Calculated properties

Calculations on an orthorhombic CaMgPd(100) slab (#62) (14.5 Å film) with DFT-r2SCAN yield an average distance from each atom to its closest neighbor of 2.806 angstrom, a geometric slab thickness excluding atomic radii of 13.84 angstrom and a separation of the closest pair of atoms of 2.553 angstrom. Calculations on a hexagonal Sc₂FeCo₃(10-10) slab (#194) (12.6 Å film) with DFT-PBEsol yield an average distance from each atom to its closest neighbor of 2.474 angstrom, a geometric slab thickness excluding atomic radii of 11.32 angstrom and a separation of the closest pair of atoms of 2.309 angstrom.